Computed values

| compound | symmetry | case | functional | r2SCAN e-ph coupling parameter λ (incl. SOC correction, if any) |
|---|---|---|---|---|
| Ni2B | I4/mcm | - | linear response in r2SCAN | 0.21 |
| MnP-type RhAs | - | - | linear response in r2SCAN | 0.43 |
| La2PdGa3 | Pmc21 | spin-orbit: if heavy | linear response in r2SCAN | 0.75 |
| MoZn3 | Pm-3m | - | linear response in r2SCAN | 0.11 |
| Y2Rh3In5 | Cmc21 | - | linear response in r2SCAN | 0.52 |
| A15 Mo3Ge | - | - | linear response in r2SCAN | 0.47 |
| Sr7Pd5 | C2/m | - | linear response in r2SCAN | 0.23 |